Calculated properties

rock-salt silicon carbide [Fm-3m, no. 225] by MACE-MPA-0 (machine-learned potential) -> energy difference ΔE with respect to the R3m phase 766.0 meV/atom